Calculated properties

* *SiH3N(C(CH3)(NCH(CH3)2))(CH(CH3)2) → *SiH2N(C(CH3)(NCH(CH3)2))(CH(CH3)2) + *H step on copper (111): harmonic transition-state theory on rev-vdW-DF2 (remark: this method missed its lab check on barriers; a lower, chelated state may have been missed) log10 of the forward rate coefficient in s⁻¹ at 200 °C 13.0, log10 of the forward rate coefficient in s⁻¹ at 300 °C 13.1, log10 of the forward rate coefficient in s⁻¹ at 400 °C 13.1
* ZrC (Fm-3m), Ge on C's site: RPBE on r2SCAN geometries (remark: not checked against measurements) heat of solution of germanium (references: bulk Ge, diamond-phase carbon) 2.72 eV
* otherwise H-covered Si(110), reaction GeCl3* + H* → GeCl2* + HCl(g) (elimination from an adsorbed fragment; the group's Cl leaves with the other site's H, and its Ge atom bonds to that site) at two bonded surface atoms (Ge-GeCl3 and Ge-H), 1.25 nm² cell: r2SCAN+rVV10 (remark: the saddle may be that of another motion; so low a frequency is only rough) lower bound for the imaginary frequency ν‡ at the saddle point 25 cm⁻¹
* GaF3(01-12) slab with one more GaF3 unit, reaction Ga(C2H5)* + F* + Zn(C2H5)2(g) → Ga(C2H5)2* + ZnF(C2H5)(g) at the added Ga atom (originally bonded to 6 F), 2.01 nm² cell: r2SCAN+rVV10 (remark: not checked against measurements) reaction energy of ligand uptake 0.06 eV
* the reaction H2O2* → 2 OH* on Rh(111) precovered with 1.9 (MeCp) per nm², 1.57 nm² cell: harmonic transition-state theory on RPBE//rev-vdW-DF2 (remark: any barrier to entering the layer is left out) log₁₀ of the reaction probability per gas-surface collision at 300 °C, without blocking by the layer -2.7
* amorphous mixed oxide of indium, gallium and zinc in the atomic proportions 1:2:1, O atom (bonded to 3 Ga; 2.76 Å from the defect) at interstitial H (charge -1; as a hydroxyl; nearest metals Ga at 2.4 Å, Ga at 2.4 Å, In at 2.8 Å, Ga at 2.9 Å and Ga at 3.0 Å): HSE06 on r2SCAN geometries (remark: such values missed their lab check; a learned potential made the glass; it may ionize in a larger cell; metals trap two of the electrons, and in HSE06 such forms are almost never as stable as charge +1; includes a lasting rearrangement of the glass; the sign means little, as η is near 1) NQCC C_Q for ¹⁷O 5.66 MHz
* Si-N bond breaking by H2O at the Si(NH2)2-NH site of the silicon nitride ring model Si(NH2)2NH(SiH2NH)3 in water, 3 further explicit waters, in pure water, associative path: ωB97M-V/C-PCM//B3LYP-D4 (remark: this method missed its lab check; ωB97M-V's Si-N barriers are far below those from measured etch rates) maximum Gibbs energy rise from the reactants or any minimum to a later transition state at 25 °C 87.9 kJ/mol, log10 of the reaction rate per bond in 1/s from the Eyring equation for pure water at 25 °C -2.6
* amorphous mixed oxide of indium, gallium and zinc in the atomic proportions 10:1:1, O atom (bonded to 4 In; 3.78 Å from the defect) at an O vacancy holding one H (charge -1; as H on metal; the missing O was bonded to 3 In; nearest metals In at 1.8 Å, In at 2.2 Å, In at 2.2 Å, In at 2.9 Å and In at 3.6 Å): HSE06 on r2SCAN geometries (remark: such values missed their lab check; a learned potential made the glass; it may ionize in a larger cell; metals trap two of the electrons, and in HSE06 such forms are almost never as stable as charge +1) NQCC C_Q for ¹⁷O 2.35 MHz
* single interstitial Pt atom in a-Si3N4, charge 0, mean over cells' lowest sites: HSE06 on r2SCAN geometries (remark: not checked against measurements; a learned potential made the glass; the guest binds to a flaw of the glass in some cells; the glass settled further in some cells) solution energy relative to an isolated Pt atom -3.74 eV
* wurtzite GaN, complex of Mn at the Ga position and a missing N atom, charge 0, spin 5/2, about Cs symmetry, nucleus: Mn with 3 N at 2.06 Å, part of the defect and with the most spin: r2SCAN on HSE06 geometries (remark: transition-metal guests' couplings missed their lab check; the orbital term is left out, and may be large) A_iso(⁵⁵Mn) -42.8 MHz, ⁵⁵Mn anisotropic hyperfine coupling b (A∥ = a + 2b) -4.94 MHz
* ZrSiO4 (I41/amd), Al on Si's site next to a vacancy of O, charge +1, atom: Zr with 7 O at 2.02 to 2.28 Å, 2.3 Å from the defect: PBEsol ΔSCF on r2SCAN geometries (remark: such values missed their lab check, which had only other elements) Zr 3d binding energy shift with respect to the pristine bulk 0.50 eV
* pristine TiN(100), one impact of a neutral 50 eV Ar atom, incident at 75° from the normal, on a line that passes 1.63 Å from N at the top and 1.45 Å from Ti 0.2 Å below the top, slab at 0 K, depths below the host's highest atom, negative above it: r2SCAN molecular dynamics (remark: one trajectory, not a mean) projectile depth d(t = 26 fs) -3.09 angstrom, projectile depth d(t = 30.2 fs) -2.92 angstrom, projectile depth d(t = 59.7 fs) -1.87 angstrom, projectile depth d(t = 60.5 fs) -1.86 angstrom, projectile depth d(t = 86.1 fs) -1.93 angstrom, projectile depth d(t = 121.4 fs) -3.05 angstrom
* bare amorphous Al2O3, surface Al atom (bonded to 3 O, and to O of the adsorbate; 0.6 Å below the adsorbate-free surface's top heavy atom) beside reacted MeOH (split into CH3O (on Al) and H (on O)), coverage 0.90 per nm²: PBEsol ΔSCF on r2SCAN+rVV10 geometries (remark: one small patch, and a learned potential made the glass; its calibration, in a metal, may not carry over; other products may be lower) Al 2p3/2 binding energy (referenced to the vacuum level of the adsorbate-free surface, calibrated to one measured line) 79.83 eV
* amorphous indium-zinc oxide (1:2 In:Zn), O atom (bonded to 1 In and 3 Zn; 3.03 Å from the defect) at an O vacancy (charge +2; the missing O was bonded to 2 In and 2 Zn; nearest metals In at 2.4 Å, In at 2.4 Å, Zn at 2.5 Å, Zn at 2.5 Å and Zn at 2.8 Å): r2SCAN meta-GGA (remark: such values missed their lab check; a learned potential made the glass; includes a lasting rearrangement of the glass) NQCC C_Q for ¹⁷O 1.34 MHz, electric field gradient asymmetry parameter 0.42
* amorphous gallium-zinc oxide (1:5 Ga:Zn), Zn atom (bonded to 4 O at 1.93 to 2.01 Å), defect-free, quenched sample 6: HSE06 on r2SCAN geometries (remark: such values missed their lab check; a learned potential made the glass) C_Q (e²qQ/h) of ⁶⁷Zn -13.6 MHz
* tetragonal P42/nmc ZrO2 with Mg and Ta substituting 6.25% and 12.5% of the cations, respectively, stress-free, one quasi-random Zr26Ta4Mg2O64 cell: r2SCAN+rVV10 (remark: not checked against measurements) computed band gap Eg (counting any defect levels) 4.04 eV
* β-Si3N4(0001) substrate with 6.0 OH sites/nm² and 6.0 NH sites/nm², ordered monolayer of the silanetriol C11H24O3Si (O-H* + R-Si(OH)3 → O-Si(OH)2R* + H2O, R = undec-10-enyl), 2 molecules per nm², 1 per cell: rev-vdW-DF2 (remark: this kind of calculation missed its lab check; such tilts were far too large; the silanes aren't cross-linked) tilt angle of the tails relative to the surface normal 69 °
* reaction Ir(EtCp)(chd)* → Ir(cyclo[CH2CHCHCHCHCH])(EtCp)* + H* on Ir(111) precovered with 3.7 NH per nm², 1.61 nm² cell, chd: 1,3-cyclohexadiene: r2SCAN+rVV10//rev-vdW-DF2 (remark: the same calculation in rev-vdW-DF2 missed its lab check on clean surfaces' barriers; the layer has a lower arrangement that the search missed; the search may have missed a lower arrangement of the layer; any barrier to entering the layer is left out) transition-state energy relative to the gas-phase reactant -0.24 eV
* surface reaction Al(CH3CH(CH2)CH3)Cl2(ads) → Al(CH3CH(CH2)CH3)Cl(ads) + Cl(ads) on aluminum-terminated Ni2Al3(10-11): rev-vdW-DF2 (remark: this method puts whole depositions too far uphill) reaction energy E_rxn, non-interacting separate adsorbates 0.15 eV
* monoclinic HfO2 (P21/c), Mg on Hf's site next to Sc on Hf's site, charge 0, spin 1/2, about C1 symmetry, nucleus: Sc with 7 O at 2.10 to 2.28 Å, part of the defect, 2.28 Å from the atom with the most spin: HSE06 hybrid DFT (remark: transition-metal guests' couplings missed their lab check) ⁴⁵Sc HFC principal component Aii (smallest by absolute value) -2.05 MHz, principal ⁴⁵Sc hyperfine coupling constant (second largest in magnitude) -4.71 MHz, largest-magnitude principal ⁴⁵Sc HFCC -4.95 MHz, core contribution to the ⁴⁵Sc Fermi contact term 0.49 MHz
* Al0.25Ga0.75N grown pseudomorphically on GaN(0001), N atom (bonded to 1 Al at 1.89 Å and 3 Ga at 1.95 to 1.96 Å; 3.2 Å from the defect's centre; 1.0 Å into the Al0.25Ga0.75N from the interface at the Ga face (0001) of GaN) at an N vacancy (charge 0; spin moment 1 μB; 1.6 Å into the GaN from the interface at the Ga face (0001) of GaN) in a stack: HSE06 ΔSCF (remark: atoms' shifts narrowly missed their lab check; one small model of the interface; the alloy is an ordered stand-in; the mean of any spin-split line) N 1s core-level shift relative to the same atom in the defect-free structure -0.21 eV
* bixbyite In2O3 (Ia-3), N on O's site next to interstitial H, net spin 1 μB at charge +3 and 0 μB at charge +2, in a metastable form at charge +2: DD-r2SCAN (remark: it has rearranged away from the named sites; one charge is never the lowest (negative U); the pair isn't bound at some charges; such values missed their lab check) relaxation energy in charge state +3, from the equilibrium geometry of charge state +2 1.34 eV, dimensionless Huang–Rhys coupling constant S for the defect relaxing in charge state +3 from its charge +2 geometry 44, effective phonon frequency ħΩ for charge state +3 in the +3/+2 configuration coordinate diagram 27 meV, relaxation energy in charge state +2, from the equilibrium geometry of charge state +3 1.55 eV, dimensionless Huang–Rhys coupling constant S for the defect relaxing in charge state +2 from its charge +3 geometry 45, effective phonon frequency ħΩ for charge state +2 in the +3/+2 configuration coordinate diagram 31 meV
* shorted capacitor of wurtzite Al0.67Sc0.33N (0001) on Mo(110) and under Al(111), 8 cation planes thick, ordered alloy with zigzag chains of the rarer cation, bcc Mo and fcc Al strained to fit the film, abrupt single-domain model, polarized away from the top interface: r2SCAN+rVV10 (remark: not checked against measurements; an electrode reconstructed) out-of-plane polarization change ΔPz from the layered hexagonal phase to the film-center structure at zero field 109.8 μC cm⁻², D (mid-film) 111.1 μC cm⁻², through-thickness strain in the middle of the film relative to bulk strained to the same in-plane lattice 0.3 %
* Si substituting for Co at the coincidence interface of B20 CoSi(001) with Ti(0001), one antisite atom per 1.15 nm², matched at 6:15 surface cells, rotated by 0°, Ti strained by 3.4% and -0.5%: DFT (PBEsol) (remark: the same calculation in r2SCAN missed its lab check; an idealized interface, with no sites tried inside the Ti; the partner has distorted; a lower, rearranged form isn't counted; the interface was relaxed in a higher electronic state; the conductor would break within itself first) Rice–Wang work-of-separation change per antisite atom with the antisite on the Ti fracture surface, negative if embrittling -1.11 eV
* reaction MoH2(EtCp)2* → MoH(EtCp)2* + H* on Mo(110): rev-vdW-DF2 (remark: this method missed its lab check; an adsorbate's ring lies on the surface, and has nearly left its metal; it probably has a faster way to split) energy barrier for the surface reaction from the adsorbed initial state 0.16 eV
* RuAl (No. 221), argon atoms randomly occupying ruthenium lattice sites, 2.8 per 100 lattice sites, or 6% of the Ru sites: DFT (PBEsol) atomic RMSD from ideal lattice sites 0.12 angstrom, max. principal strain vs. ideal crystal of equal volume, any cell, ±2 % points 0.3 %
* zinc-blende ZnSe (F-43m), Se on Zn's site, net spin 0 μB at charge +2 and 1 μB at charge +1: HSE06 hybrid DFT (remark: the carrier changes its orbital on the way; from an extrapolated curve; such barriers missed their lab check, and real ones can be far lower) classical electron capture barrier at charge +2 from the configuration coordinate diagram 0.40 eV
* reaction SiH2I2* → SiHI2* + H* on Si-terminated IrSi(011) (axes b < a < c) precovered with 4.4 PF3 per nm², 1.57 nm² cell: harmonic transition-state theory on optB88-vdW//rev-vdW-DF2 (remark: the same calculation in rev-vdW-DF2 missed its lab check on clean surfaces' barriers; an adsorbed state may be short-lived; the barrier may be too low, as DFT didn't follow the whole path) log10 of the reverse reaction rate per site in s⁻¹ at unit coverages and 300 °C 2.2
* Si–N bond scission by aqueous HF/H3PO4 in the SiN_x model cluster Si(NHSiH3)2F-NHSiH3, 3 further explicit waters, etchant at 1 mol/L, its parts already together, associative path: ωB97M-V/SMD//B3LYP-D4 (remark: this method missed its lab check; the change with temperature is unreliable; another of the molecules may react from a side branch more easily; rough, as its top isn't a saddle; ωB97M-V's Si-N barriers are far below those from measured etch rates) maximum Gibbs energy rise from the reactants or any minimum to a later transition state at 80 °C 49.9 kJ/mol, log₁₀(k_TST/s⁻¹) per bond (80 °C, [preassociated etchant] = 1 M) 5.5, maximum Gibbs energy rise from the reactants or any minimum to a later transition state at 160 °C 66.1 kJ/mol, log₁₀(k_TST/s⁻¹) per bond (160 °C, [preassociated etchant] = 1 M) 5.0
* H2 adsorbed on Si-terminated NiSi2(111) precovered with 7.8 H per nm², 1.15 nm² cell: rev-vdW-DF2 q_ads (Bader) -0.01 e, change in surface work function after adsorption -0.01 eV, largest harmonic frequency of the adsorbed species 4287 cm⁻¹
* amorphous gallium-zinc oxide (1:2 Ga:Zn), O atom (bonded to 1 Ga and 3 Zn; 2.75 Å from the defect) at an O vacancy holding one H (charge -1; as H on metal; the missing O was bonded to 4 Zn; nearest metals Zn at 1.8 Å, Zn at 1.8 Å, Zn at 2.0 Å, Zn at 2.2 Å and Ga at 3.1 Å): r2SCAN meta-GGA (remark: not checked against measurements; a learned potential made the glass; it may ionize in a larger cell; metals trap two of the electrons, and in HSE06 such forms are almost never as stable as charge +1; without the cell's charged background, about 0.2 eV higher per unit of positive charge; with the core hole its sign may differ) O 1s XPS binding energy shift (initial-state approximation) referenced to the mean of all O sites in the defect-free film 0.19 eV, initial-state O 1s core-level shift (CLS) from the same atom's binding energy in the pristine structure -0.14 eV
* wurtzite GaN with Mg on 16.7% of the cation sites and Ti on 16.7% of the cation sites, (0001) film at +2% biaxial strain, one quasi-random Ga32Mg8Ti8N48 cell: r2SCAN+rVV10 Bader charge of Ga (average) 1.65 e, Bader charge of Mg (average) 1.70 e, Bader charge of Ti (average) 2.04 e, Bader charge of N (average) -1.72 e